1. tetragonal In1 Pd1 Pt6 (P4/mmm, no. 123): DFT (r2SCAN) states at the Fermi level per eV per atom of its element (Pd 4d) 0.96, states at the Fermi level per eV per atom of its element (Pt 5d) 1.12, states at the Fermi level per eV per atom of its element (In 5s) 0.063, states at the Fermi level per eV per atom of its element (In 5p) 0.13
2. tetragonal Hg2 In1 Zr1 (P4/mmm, no. 123): DFT (r2SCAN) states at the Fermi level per eV per atom of its element (Zr 4d) 0.98, states at the Fermi level per eV per atom of its element (Hg 5d) 0.021, states at the Fermi level per eV per atom of its element (In 5s) 0.008, states at the Fermi level per eV per atom of its element (In 5p) 0.16
3. SrIrSi (P213): DFT (r2SCAN) states at the Fermi level per eV per atom of its element (Sr 4d) 0.51, states at the Fermi level per eV per atom of its element (Ir 5d) 0.61, states at the Fermi level per eV per atom of its element (Si 3p) 0.68
4. tetragonal Pd14 Sn1 Ti1 (P4/mmm, no. 123): DFT (r2SCAN) states at the Fermi level per eV per atom of its element (Ti 3d) 0.55, states at the Fermi level per eV per atom of its element (Pd 4d) 0.81, states at the Fermi level per eV per atom of its element (Sn 5s) 0.11, states at the Fermi level per eV per atom of its element (Sn 5p) 0.37
5. monoclinic C1 Se1 Te2 Y4 (P2/m, no. 10): DFT (r2SCAN) states at the Fermi level per eV per atom of its element (Y 4d) 0.56, states at the Fermi level per eV per atom of its element (C 2p) 0.069, states at the Fermi level per eV per atom of its element (Te 5s) 0.004, states at the Fermi level per eV per atom of its element (Te 5p) 0.086, states at the Fermi level per eV per atom of its element (Se 4p) 0.047
6. V6IrSb (Pm-3): DFT (r2SCAN) states at the Fermi level per eV per atom of its element (V 3d) 1.11, states at the Fermi level per eV per atom of its element (Ir 5d) 0.38, states at the Fermi level per eV per atom of its element (Sb 5s) 0.035, states at the Fermi level per eV per atom of its element (Sb 5p) 0.20
7. tetragonal Ir2 Mg1 Nb1 (I4/mmm, no. 139): DFT (r2SCAN) states at the Fermi level per eV per atom of its element (Nb 4d) 0.39, states at the Fermi level per eV per atom of its element (Ir 5d) 0.21
8. monoclinic Ga1 La4 S1 Se2 (P2/m, no. 10): r2SCAN+rVV10 states at the Fermi level per eV per atom of its element (La 5d) 0.63, states at the Fermi level per eV per atom of its element (La 4f) 0.12, states at the Fermi level per eV per atom of its element (Ga 4s) 0.003, states at the Fermi level per eV per atom of its element (Ga 4p) 0.63, states at the Fermi level per eV per atom of its element (Se 4p) 0.075, states at the Fermi level per eV per atom of its element (S 3p) 0.039
9. tetragonal Pd1 Ru2 V1 (P4/mmm, no. 123): DFT (r2SCAN) states at the Fermi level per eV per atom of its element (V 3d) 0.72, states at the Fermi level per eV per atom of its element (Ru 4d) 0.97, states at the Fermi level per eV per atom of its element (Pd 4d) 0.24
10. orthorhombic In1 Pt1 Sr1 (Pnma, no. 62): DFT (r2SCAN) states at the Fermi level per eV per atom of its element (Sr 4d) 0.36, states at the Fermi level per eV per atom of its element (Pt 5d) 0.23, states at the Fermi level per eV per atom of its element (In 5s) 0.059, states at the Fermi level per eV per atom of its element (In 5p) 0.61
11. Ca3Ni3Zn (Cmcm): DFT (r2SCAN) states at the Fermi level per eV per atom of its element (Ca 3d) 0.28, states at the Fermi level per eV per atom of its element (Ni 3d) 0.50, states at the Fermi level per eV per atom of its element (Zn 3d) 0.011
12. HfTa4W (C2/m): DFT (r2SCAN) states at the Fermi level per eV per atom of its element (Hf 5d) 1.15, states at the Fermi level per eV per atom of its element (Ta 5d) 1.05, states at the Fermi level per eV per atom of its element (W 5d) 0.59
13. tetragonal Cr1 Rh4 Ti5 (P4/mmm, no. 123): DFT (r2SCAN) states at the Fermi level per eV per atom of its element (Ti 3d) 0.91, states at the Fermi level per eV per atom of its element (Cr 3d) 0.62, states at the Fermi level per eV per atom of its element (Rh 4d) 0.63
14. monoclinic Al2 La3 Si2 (C2/m, no. 12): DFT (r2SCAN) states at the Fermi level per eV per atom of its element (La 5d) 0.75, states at the Fermi level per eV per atom of its element (La 4f) 0.066, states at the Fermi level per eV per atom of its element (Al 3p) 0.21, states at the Fermi level per eV per atom of its element (Si 3p) 0.18
15. rhombohedral As3 P1 Sc8 Te4 (R-3m, no. 166): DFT (r2SCAN) states at the Fermi level per eV per atom of its element (Sc 3d) 0.81, states at the Fermi level per eV per atom of its element (As 4s) 0.004, states at the Fermi level per eV per atom of its element (As 4p) 0.056, states at the Fermi level per eV per atom of its element (P 3p) 0.047, states at the Fermi level per eV per atom of its element (Te 5s) 0.004, states at the Fermi level per eV per atom of its element (Te 5p) 0.082
16. famatinite Cu3SbS4: DFT (r2SCAN) states at the Fermi level per eV per atom of its element (Cu 3d) 0.12, states at the Fermi level per eV per atom of its element (Sb 5s) 0.076, states at the Fermi level per eV per atom of its element (Sb 5p) 0.009, states at the Fermi level per eV per atom of its element (S 3p) 0.13
17. tetragonal Co1 Mo1 Nb2 (P4/mmm, no. 123): DFT (r2SCAN) states at the Fermi level per eV per atom of its element (Nb 4d) 0.64, states at the Fermi level per eV per atom of its element (Mo 4d) 0.36, states at the Fermi level per eV per atom of its element (Co 3d) 0.28
18. orthorhombic Au1 Sb1 (Cmcm, no. 63): r2SCAN+rVV10 states at the Fermi level per eV per atom of its element (Au 5d) 0.11, states at the Fermi level per eV per atom of its element (Sb 5s) 0.031, states at the Fermi level per eV per atom of its element (Sb 5p) 0.58
19. orthorhombic Ag4 In1 Zn3 (Immm, no. 71): DFT (r2SCAN) states at the Fermi level per eV per atom of its element (Ag 4d) 0.032, states at the Fermi level per eV per atom of its element (Zn 3d) 0.005, states at the Fermi level per eV per atom of its element (In 5s) 0.090, states at the Fermi level per eV per atom of its element (In 5p) 0.36
20. Sc4PtAu3 (Pmm2): DFT (r2SCAN) states at the Fermi level per eV per atom of its element (Sc 3d) 0.99, states at the Fermi level per eV per atom of its element (Pt 5d) 0.10, states at the Fermi level per eV per atom of its element (Au 5d) 0.047
21. orthorhombic Mo14 Nb1 Sc1 (Cmmm, no. 65): DFT (r2SCAN) states at the Fermi level per eV per atom of its element (Sc 3d) 0.28, states at the Fermi level per eV per atom of its element (Nb 4d) 0.34, states at the Fermi level per eV per atom of its element (Mo 4d) 0.43
22. orthorhombic Ga2 Hf3 Nb1 (Cmmm, no. 65): DFT (r2SCAN) states at the Fermi level per eV per atom of its element (Hf 5d) 0.78, states at the Fermi level per eV per atom of its element (Nb 4d) 1.07, states at the Fermi level per eV per atom of its element (Ga 4s) 0.012, states at the Fermi level per eV per atom of its element (Ga 4p) 0.25
23. orthorhombic Au1 Bi1 Mg4 (Pmc21, no. 26): DFT (r2SCAN) states at the Fermi level per eV per atom of its element (Au 5d) 0.024, states at the Fermi level per eV per atom of its element (Bi 6s) 0.012, states at the Fermi level per eV per atom of its element (Bi 6p) 0.20
24. ScNiRhPd (Pmmm): DFT (r2SCAN) states at the Fermi level per eV per atom of its element (Sc 3d) 0.38, states at the Fermi level per eV per atom of its element (Ni 3d) 0.79, states at the Fermi level per eV per atom of its element (Rh 4d) 0.65, states at the Fermi level per eV per atom of its element (Pd 4d) 0.23